DFT results

GGA-PBE run on InBN2 (P3m1) finished: average electron effective mass = 0.18 m_0
TPSS run on ordered PbS0.5Se0.5 (P3m1) finished: average electron effective mass = 0.30 m_0
GGA-PBEsol run on YInAlN3 (I4mm) (remark: doubtful) finished: average electron effective mass = 0.30 m_0
GGA-PBE run on CdZnSn2O6 (R3), -2.4% biaxial strain in the (0001) plane finished: average electron effective mass = 0.18 m_0
mBJ run on In2Ga3AlSb6 (Cm) finished: average electron effective mass = 0.06 m_0
LAK run on manganese metagermanate ilmenite finished: average electron effective mass = 0.33 m_0
r²SCAN run on PbO, sheet, -1.2% uniaxial strain in its plane, at right angles to a shortest lattice vector finished: average electron effective mass = 0.40 m_0
GGA-PBE run on TaNbO5 (Cmcm) finished: average electron effective mass = 0.41 m_0
GGA-PBEsol run on WTe2 (tungsten telluride), sheet, uniaxial strain ε_xx = -1.5%, x ∥ shortest lattice vector (remark: doubtful) finished: average electron effective mass = 0.45 m_0
GGA-PBEsol run on tetragonal LiH2N, -4.5% isotropic strain within the (110) plane finished: average electron effective mass = 0.55 m_0
LDA run on cristobalite-like germanium diselenide (I-42d), [100] axis strained uniaxially by -1.6% finished: average electron effective mass = 0.52 m_0
GGA-PBE run on wurtzite AlN (P63mc), at 12 GPa finished: average electron effective mass = 0.32 m_0